DFT results

* triclinic Cd2 Pb1 Se4 Zn1 [P1, No. 1], Cm-type order, 54% pairs of dissimilar atoms: DFT-LDA theoretical VBM–CBM gap 0.81 eV